r2SCAN run on TiZnCu2S2Se2 in Fmm2 finished: lowest optical phonon frequency at Γ (imaginary shown as negative) = 67.38 cm-1
optB88-vdW run on Bi2BaO4 in R-3m finished: lowest optical phonon frequency at Γ (imaginary shown as negative) = 32.10 cm-1
r2SCAN run on AgPtCd2 in Pmmm finished: lowest optical phonon frequency at Γ (imaginary shown as negative) = 74.41 cm-1
PET-OMat-S (machine-learned potential) run on Zn2Cd4Se5Te in P3m1, at a pressure of 2 GPa finished: lowest optical phonon frequency at Γ (imaginary shown as negative) = 20.46 cm-1
HSE06 run on RhTaNb2 in P4/mmm finished: lowest optical phonon frequency at Γ (imaginary shown as negative) = 109.9 cm-1
SevenNet-0 (machine-learned potential) run on AlCuCo in P4/nmm finished: lowest optical phonon frequency at Γ (imaginary shown as negative) = 99.56 cm-1
r2SCAN run on Ge2HfN4 in R3m finished: lowest optical phonon frequency at Γ (imaginary shown as negative) = 93.34 cm-1, average κ_L at 300 K = 4.850 W m⁻¹ K⁻¹, κ_lat ⊥ c at 300 K = 4.860 W m⁻¹ K⁻¹, c-axis lattice thermal conductivity at 300 K = 4.831 W m⁻¹ K⁻¹, orientation-averaged phonon thermal conductivity at 300 K for isotopically pure material = 4.874 W m⁻¹ K⁻¹
LDA run on ordered Si0.25Ge0.75O2 in P-4, biaxially strained by +2.4% in the (001) plane finished: lowest optical phonon frequency at Γ (imaginary shown as negative) = 37.82 cm-1
SevenNet-l3i5 (machine-learned potential) run on Al3NiPt2 in R3m, biaxially strained by +1% in the (11-20) plane finished: lowest optical phonon frequency at Γ (imaginary shown as negative) = 13.78 cm-1
SevenNet-0 (machine-learned potential) run on Pb4Al4Sc3Y in Cm finished: lowest optical phonon frequency at Γ (imaginary shown as negative) = 41.93 cm-1
PET-MAD-S 1.6 (machine-learned potential) run on In4Se5S in Pm, on the lattice of Sc4Se5S finished: lowest optical phonon frequency at Γ (imaginary shown as negative) = 26.00 cm-1
r2SCAN+D3(BJ) run on Sc2CF2 in R-3m, +0.75% biaxial strain in the (0001) plane finished: lowest optical phonon frequency at Γ (imaginary shown as negative) = 173.6 cm-1